DFT results

r2SCAN run on GaAs:Cd (25% AlAs, [Cd] = 10^18.55 cm⁻³, growth temperature 400 °C, anion share 0.39) finished: log10 of the hole concentration in cm⁻³ = 18.27, dopant chemical potential relative to saturation = 0.236 eV